First-principles data

Compound & Space group & Functional & Result \\
\hline
CsRbHgF6 & P3m1 & HSE06 & calculated minimum direct band gap 2.59 eV; bandgap calculated with spin–orbit coupling (SOC) 2.49 eV \\
rhombohedral Ag6HgF8 (silver mercury fluoride) & R-3 & r²SCAN shifted to the HSE06 gap & static index of refraction (electronic only) 1.96; high-frequency dielectric constant 3.85; refractive index at a wavelength of 589 nm 2.12; optical anisotropy Δn in the long-wavelength limit 0.011; birefringence value (Δn) at λ = 589 nm 0.083; threshold energy for direct absorption of 1 per micrometer 1.68 eV \\
trigonal Rb3Ce(AsO4)2 & P-3m1 & HSE06 & largest unsigned sphere-projected magnetic moment among cerium sites 0.94 μB \\
tetragonal AcAmB12 (actinium americium boride) & P4/mmm & r2SCAN & bandgap calculated with spin–orbit coupling (SOC) 0.00 eV \\